First-principles data

[DFT-HSE06] W2Ru4IrPt (C2), Amm2 order: calculated band gap = 0.00 eV
[DFT-r2SCAN] WRu4Al3 (I4/mmm): calculated band gap = 0.00 eV
[DFT-HSE06] MgSnH6 (P312): calculated band gap = 1.65 eV
[TASK] SrB2PtO6 (R-3), (0001) plane strained biaxially by -3.6%: calculated band gap = 3.16 eV